DFT results

Compound  Space group  Theory  Mean Sc-site bond distance (CN = 5) [Å]
monoclinic MnScSe3  C2/m  rev-vdW-DF2  2.787